## amorphous SiO<sub>2</sub> slab bearing 4.1 OH per square nanometer of surface, band of the O-H stretch of OH bonded to Si (2 modes per cell) at the reacting site before the step O-H* + SiMe3(NC4H8) → O-SiMe2(NC4H8)* + CH4, 1.5 nm² cell
rev-vdW-DF2 results
remark: one small patch, and a learned potential made the glass
average bond length for the stretching mode: 0.970 angstrom